[r²SCAN] Mg3Ni2O6Sr (Cm, no. 8): magnetic moment = 0.00 μB per atom
[PBEsol] FeMn3Si4 (R3, no. 146), [1-100], [11-20] shear strain component = +1.5%: magnetic moment = 0.34 μB per atom
[LDA+U] rhodochrosite (manganese(II) carbonate): magnetic moment = 0.00 μB per atom
[LDA] Ni2Co3Al5 (P-6m2), on the lattice of Ru2Co3Al5: magnetic moment = 0.54 μB per atom